Crystal  Space group  Theory  Remark  Electron band mass [mₑ]
Ga₄AlP₅  I4̄  mTASK  doubtful  0.31